Simulation summary

r2SCAN+rVV10, against HSE06's band edges gives a hydrogen interstitial in ZrPtSn (F-43m, no. 216) a depth ΔE of the deepest defect level from the closer of E_c and E_v of 0.41 eV, a donor ionization energy ΔE_D from the conduction band edge of 0.41 eV, an acceptor CTL w.r.t. VBM of 0.91 eV and a formation energy of H_i⁺ at the VBM of 0.90 eV.

DFT (r2SCAN) gives Ga4GeSb2Te (I-42m, no. 121) a ρ of 5.42 g cm⁻³, an energy relative to competing phases of 5 meV/atom and an atomisation energy per atom of 3.06 eV/atom.

r2SCAN+rVV10 predicts that monoclinic rubidium tantalate (C2/m, no. 12) has a bulk modulus B_0 of 81 GPa.

DFT (r2SCAN) predicts that the Hf10Ga3Sb3 (100) surface (Fmm2, no. 42) has a surface energy σ of 1.7 J/m².

RPBE gives the Ti3Re2Ga (001) surface (P4/mmm, no. 123) (remark: on the Ti side of (001), nearest to Re and Ti) a RPBE dissociative adsorption energy of H2O (adjacent fragments) of -2.03 eV.

DFT (r2SCAN) gives the ZrCu2Cd (210) surface (Fm-3m, no. 225) a surface energy σ of 1.9 J/m².

DFT (r2SCAN) predicts that the SnIrS (010) surface (P21/c, no. 14) has a surface energy σ of 1.3 J/m².

DFT (r2SCAN) gives layered perovskite Sr2RuO4 (I4/mmm) (remark: the magnetic order is undecided) a maximum magnetic moment on an individual atom of 1.09 μ_B, a volume magnetization μ_0M of 0.24 T, a magnitude of the spin polarization at the Fermi level of 99 % and a ferromagnetic stabilization energy relative to the lowest competing magnetic order of 2 meV per magnetic atom.